Formula; Case; Functional; Remark; Stable defect charge state q from VBM to CBM of Si [e]
O interstitial close to the SiO2/Si(001) interface, 1.5% biaxially compressed; amorphous SiO2 layer, 1.8 Å away from interface 1, bonded to 2 silicon atom(s) when the charge is -1 and 2 when it is -2; TASK; "one site in one model; shallow levels aren't counted; its rebonding leaves an atom further out short of a bond; the defect moves or rebonds away from this site; a lower state of another sort isn't counted"; -1
N dangling bond, backed by two Si, with its N atom replaced by Se, near the Si(001)/Si4O5N2 interface; z = 3.7 Å into amorphous Si4O5N2, with z = 0 at interface 2; DFT-r2SCAN; "one site in one model; shallow levels aren't counted"; 0.00
near-interface Si dangling bond (back-bonds: 2 Si, 1 O) + F, Hf0.5Zr0.5O2/SiO2/Si(001); distance from interface 4 0.5 Å, within Si, underside (001) face adjoining SiO2; DFT-HSE06; "one site in one model; shallow levels aren't counted; a lower structure may be missing"; 0.00
N-vacancy defect near the interface between Si3N4 and Si(001); z = 2.1 Å into amorphous Si3N4, with z = 0 at interface 1; TASK; "one site in one model; shallow levels aren't counted; the defect moves or rebonds away from this site"; 1